Formula; Symmetry; Case; Method; Result
bismuth indate (BiInO3); No. 54; free carriers (electrons); r2SCAN with spin–orbit coupling; "highest power factor over relaxation time (300 K) 2.4 ×10¹⁰ W/(m K² s); highest power factor over relaxation time (600 K) 6.6 ×10¹⁰ W/(m K² s); highest power factor over relaxation time (900 K) 12 ×10¹⁰ W/(m K² s)"
ZnCu2GeTeS3; No. 8; -; DFT-r2SCAN; formation energy -0.4 eV/atom
ErS2; P21/c; at 600 K; DFT-r2SCAN; "cubic forces at classical thermal displacements percent of harmonic 21; four phonon percent of heat carrying phonons scattering 10; tunnelling percent of conductivity 17"
elpasolite YNaRb2F6; No. 225; free carriers (electrons); r2SCAN with spin–orbit coupling; "Seebeck coefficient at 900 K (doping 1e+18 per cm³) -550 μV/K; Seebeck coefficient at 900 K (doping 1e+19 per cm³) -353 μV/K; Seebeck coefficient at 900 K (doping 1e+20 per cm³) -168 μV/K"